DFT results

We ran r2SCAN+rVV10 on the reaction O-H* + HfCp(NMe2)3 → O-Hf(NMe2)3* + CpH (first ligand exchange) on α-cristobalite SiO2(101) with 4.9 single silanols per nm² (1.63 nm² cell) (remark: not checked against measurements; includes a rearrangement after desorption; other bonds change too) and found that its energy required to desorb the gaseous product is -0.61 eV.